With PBEsol, we obtain for ordered Zn₀.₂Hg₀.₈Se₀.₂Te₀.₈ (space group P1, triclinic) a Zn₅SeTe₄–Hg₅SeTe₄ mixing energy (I-4 endmembers as reference) of 2.937 meV per atom.